Computed values

Q: What does DFT-r2SCAN give for a random mixed crystal of Fe0.25La0.75Pd3 [Pm-3m, No. 221]?
A: The formation energy is -0.62 eV per atom.

Task: estimate the DFT-r2SCAN result for Y5HfN6 [C2/m, No. 12].
Answer: formation energy -1.98 eV per atom

Q: What does r2SCAN+rVV10 give for PtSeS [R-3m]?
A: The formation energy is -0.42 eV per atom.

Task: estimate the DFT-r2SCAN result for sodium tetrahydrogallate (NaGaH4) [Cmcm, No. 63].
Answer: formation energy -0.17 eV per atom

Q: What does DFT-r2SCAN give for kravtsovite (PdAg2S)?
A: The formation energy is -0.20 eV per atom.

Q: What does r2SCAN+rVV10 give for a random alloy of Sc2Te1.125Se1.875 [Fddd]?
A: The formation energy is -1.75 eV per atom.

Task: estimate the DFT-r2SCAN result for a random alloy of Ga1.917Rh0.083Se3 [Cc].
Answer: formation energy -0.66 eV per atom

Q: What does DFT-r2SCAN give for a random mixed crystal of Zr0.733Ta0.267C [Fm-3m, No. 225]?
A: The formation energy is -0.95 eV per atom.